Calculated properties

## reduced-density amorphous InGaZnO₄ (ρ = 5.24 g cm⁻³), O atom (bonded to 2 In, 1 Ga and 1 Zn; 2.61 Å from the defect) at an O vacancy holding one H (charge -1; as H on metal; the missing O was bonded to 2 In and 2 Zn; nearest metals In at 1.7 Å, Zn at 1.8 Å, In at 2.1 Å, Zn at 2.3 Å and Ga at 3.4 Å)
HSE06 on r2SCAN geometries results
remark: such values missed their lab check; a learned potential made the glass; it may ionize in a larger cell; metals trap two of the electrons, and in HSE06 such forms are almost never as stable as charge +1
quadrupole coupling C_Q of ¹⁷O: -3.29 MHz